1. BaNi2Al3 (No. 63): DFT-r2SCAN incompressibility 89 GPa